Calculated properties

## titanium gallium nitride (Ti₂GaN) (R3m), (11-20) surface plane, 8.9 Å slab
DFT (r2SCAN) results
work function: 3.23 eV

## zirconium nickel germanide (ZrNi₂Ge₃) (I4/mmm), (001) surface plane, 11.9 Å slab
rev-vdW-DF2 results
work function: 5.29 eV

## Mg₄PdAu₂ intermetallic, (0001)-oriented slab, thickness: approx. 15 Å, indexing: ordered cell, substitution: Ag for outermost Mg
DFT-PBEsol results
work function: 4.10 eV

## tungsten molybdenum germanide (WMo₂Ge₆) (Immm), (010) surface plane, 16.4 Å slab
optB88-vdW results
work function: 4.52 eV

## ordered In₀.₇₅Al₀.₂₅P (R-3m), (11-20) surface plane, 7.6 Å slab
DFT-PBEsol results
work function: 5.03 eV

## AgCu₄ intermetallic (I4/mmm), (110) surface plane, 5.6 Å slab
DFT (r2SCAN) results
work function: 4.54 eV

## Sc₃Zn₂Ga intermetallic (P-3m1), (11-20) surface plane, 9.3 Å slab
DFT (LDA) results
work function: 4.04 eV

## YRh₂Ga₂ intermetallic, (100)-oriented slab, slab thickness of about 8 Å, surface indexed in the ordered cell
DFT (r2SCAN) results
work function: 4.02 eV